Simulation summary

Task: estimate the DFT-HSE06 result for an O-vacancy defect with H and F added, near the a-Al2O3/a-SiO2 heterointerface (a-Al2O3 side of interface 1, d = 0.6 Å) (remark: one site in one model; includes a wider rearrangement of the stack; this method missed its lab check).
Answer: (+2/0) charge transition level above the VBM of amorphous Al2O3 3.12 eV